Calculated properties

Compound & Space group & System & experiment & Method & EA [eV] \\
\hline
MnOF & Pnma & sheet, 2 layers & - & PBE+U & 7.19 \\
Ba2OS(11-20) surface & No. 156 & film thickness 9.2 Å & - & PBE & 1.74 \\
Sr3As4(010) surface & No. 43 & film thickness 4.4 Å & - & WC & 2.35 \\
SnS2 & Pa-3 & (110) surface, 4.5 Å film & SnS2 (P-3m1): electron affinity = 4.24 eV & optB88-vdW & 4.58 \\